Ta2MoCN2 (Amm2); LDA; formation energy from the elements: -1.02 eV atom⁻¹